Computed values

Calculations on Bi3Te4 [R-3m, no. 166] with r2SCAN, with independent particles yield an extinction coefficient k of the film at 193 nm of 0.94 and a film refractive index at 193 nm of 1.47.
Calculations on Cu2LaSb2(021) surface [Cmcm, no. 63] with r2SCAN+rVV10 yield an E_surf of 1.05 J m-2.
Calculations on In4SbSe3 [I4/mmm, no. 139] with r2SCAN+rVV10 yield a bulk elastic modulus of 61 GPa.
With r²SCAN, we obtain for CoLa4Sn(11-1) surface [C2/m, no. 12] a work function of 2.50 eV.
Calculations on orthorhombic calcium metatantalate with HSE06 yield an ε_inf of 4.24, a lowest zone-centre optical mode frequency of 48 cm^-1 and a highest Γ-point phonon frequency including LO–TO splitting of 922 cm^-1.
With r²SCAN, we obtain for D019 Co3Pt a volumetric mass density of 12.87 g cm⁻³, a decomposition energy ΔEd (compound minus competing phases) of -49 meV atom⁻¹, an E_coh per atom of 5.08 eV/atom and a total density of states (TDOS) at EF of 0.49 per eV per atom.
Calculations on GeSi2Sn [I-42d, no. 122] with Boltzmann equation in the hybrid HSE06 yield a coherence (tunnelling) conductivity normalised to total κL at 300 K (HSE06 + BTE) of 0.35 %, a ratio of the largest to the smallest principal lattice thermal conductivity at 300 K calculated with the HSE06 hybrid functional of 1.12, a κL along the lowest-κL direction (HSE06, 300 K) of 52.78 W m⁻¹ K⁻¹, a HSE06 average phonon linewidth-to-frequency ratio at 300 K of 0.2 % and a direction-averaged lattice thermal conductivity κ_lat at 300 K from the HSE06 phonon BTE of 56.99 W m⁻¹ K⁻¹.
With r²SCAN, we obtain for the (11-20) surface of CdZn4O5 [P3m1] an E_surf of 0.95 J m-2.
With r2SCAN, for the best-conducting or the mean polarisation, we obtain for SrNbO3 [Pnma] an Epl of the lowest plasmon mode (best-conducting or average polarization) of 2.22 eV.
Calculations on rock-salt barium telluride with Boltzmann equation in r2SCAN+rVV10 yield a fractional contribution of intermode tunnelling to κph at T = 300 K from the phonon Boltzmann equation in r2SCAN of 0.48 %, a lattice thermal conductivity anisotropy ratio κ_max/κ_min at 300 K (BTE, r2SCAN) of 1.00, a smallest eigenvalue of the κL tensor at 300 K (r2SCAN-BTE) of 9.78 W m⁻¹ K⁻¹, an average relative linewidth ⟨Γ/ω⟩ at 300 K from the r2SCAN phonon Boltzmann equation of 0.86 % and a directionally averaged lattice thermal conductivity κL at 300 K from the r2SCAN phonon BTE of 9.78 W m⁻¹ K⁻¹.
With HSE06, we obtain for Be4CdTe5 [I-4m2, no. 119] a theoretical band-gap energy of 2.50 eV.
Calculations on the (31-1) surface of In2Sn [C2/m] with r2SCAN+rVV10 (remark: perhaps lowered by a distortion) yield an E_surf of 0.47 J m-2.
With PBEsol, we obtain for Fe5IrSi2 [R3m, no. 160] an e-ph-limited resistivity at 300 K, minimised over current direction of 14.12 μΩ·cm, a mean current spin polarization ⟨P⟩ (e-ph scattering only) of 79 %, a magnitude of the mean spin polarization P of the phonon-limited conductivity of 79 % and a highest spin polarisation of the phonon-limited conductivity along any direction of 79 %.
With HSE06, we obtain for MgZnS2 [P-4m2] a theoretical minimum direct band gap of 3.81 eV.
Calculations on Hf3Se2 [I4/mmm, no. 139] with vdW-DF-cx yield an enthalpy of formation of -0.97 eV/atom.
Calculations on AlIn2N3 [P63mc, no. 186] with HSEsol yield a net spin moment of 0.00 Bohr magnetons per atom.
Calculations on scandium aluminate(11-20) surface [P63cm, no. 185] with r²SCAN yield an ionization potential of 6.51 eV.
Measurements on AgAlS2 (I-42d) find a density of 3.94 g/cm³ (chalcopyrite). Calculations on chalcopyrite silver aluminium sulfide with r²SCAN yield a volumetric mass density of 3.89 g cm⁻³ and an E_coh per atom of 4.01 eV/atom.
Calculations on Al7Mg6 [R-3m, no. 166] (temperature: 300) with Boltzmann equation in r2SCAN yield an average relative linewidth ⟨Γ/ω⟩ at 300 K from the r2SCAN phonon Boltzmann equation of 2.30 % and a fractional contribution of intermode tunnelling to κph at T = 300 K from the phonon Boltzmann equation in r2SCAN of 13.33 %.
Calculations on TlNbTeO6 [Ima2] with r2SCAN, an upper bound yield an E_nonpolar − E_polar of 5.2 meV atom⁻¹ and a ferroelectric switching barrier of 5.2 meV atom⁻¹.
Calculations on GeSc2Te4 [C2/m, no. 12] with AMSET without the carriers' screening of phonons (r2SCAN's bands fitted to HSE06's, with spin-orbit coupling) yield a polar optical phonon (POP) fraction of intrinsic hole scattering at 300 K of 98 %, a best-to-worst-axis S²σ ratio at 300 K from AMSET, at the hole concentration that maximises the best-axis S²σ of 4.2, a maximum p-type power factor along the best axis at 300 K from AMSET of 10.0 μW/(cm K²), a σ (p = 10¹⁹ cm⁻³, 300 K, AMSET) of 57 S/cm and an AMSET-calculated mobility at 300 K for a hole concentration of 10¹⁹ cm⁻³ of 36 cm²/Vs.
Calculations on Sc5Se4Si [I4/m, no. 87] with r²SCAN yield an enthalpy of formation of -1.67 eV/atom.
With the Bethe-Salpeter equation for an X-ray absorption spectrum (on r2SCAN's bands), we obtain for Bi4S7Si [P-3m1, no. 164] a S K-edge XANES first-peak cross section (BSE) of 0.44 Mb.
Calculations on AgGaS3Zn [C222, no. 21] (temperature: 300, carriers: holes, doping: 19) with r²SCAN yield an AMSET hole mobility along the second-best axis at 300 K of 23 cm²/Vs, a polar optical phonon (POP) fraction of intrinsic hole scattering at 300 K of 94 %, a polar optical phonon scattering rate of holes in the pure crystal at 300 K of 64.2 per ps, an AMSET-calculated mobility at 300 K for a hole concentration of 10¹⁹ cm⁻³ of 14 cm²/Vs, a σ (p = 10¹⁹ cm⁻³, 300 K, AMSET) of 22 S/cm and a maximum p-type power factor along the best axis at 300 K from AMSET of 6.6 μW/(cm K²).
Experiment gives CuGaS2 (I-42d) a band gap of 2.43 eV (chalcopyrite, direct). Calculations on chalcopyrite CuGaS2 [I-42d] with HSE06 yield a theoretical band-gap energy of 2.20 eV.
With r²SCAN, we obtain for F7Mn2Tl3 [I4/mmm, no. 139] a frequency of the highest optical mode at q = 0 neglecting LO–TO splitting of 384 cm^-1, a strength of the most intense infrared absorption line normalised to the summed strength of all lines of 23 %, a maximum IR mode intensity of 763 km/mol per formula unit and a total IR intensity per unit volume of 16.37 km/mol per Å³.
With r²SCAN, we obtain for Li5O5Sb [C2/m, no. 12] a bulk elastic modulus of 103 GPa.
With r2SCAN+U, we obtain for F5MoTl2 [C2/c, no. 15] a net spin moment of 0.00 Bohr magnetons per atom.
With r2SCAN+U, we obtain for F5NaORb2V [I4mm, no. 107] (remark: the magnetic order is undecided) a net spin moment of 0.10 Bohr magnetons per atom.
With phonons at Γ and the response to a field (r2SCAN+rVV10), we obtain for BiNSr4Te [P4/nmm, no. 129] (temperature: 600, carriers: holes, doping: 19) a zero-frequency dielectric constant ε(0) given to AMSET of 16.6 and an effective polar phonon energy of 23 meV.
With HSE06, we obtain for Bi3PrSe6 [P21/m, no. 11] (remark: 4f levels left out) a theoretical band-gap energy of 1.35 eV.
Measurements on Ni (Fm-3m) find a mean surface energy of 2.28 J/m². Calculations on hcp nickel(10-11) surface with r²SCAN yield an E_surf of 2.21 J m-2.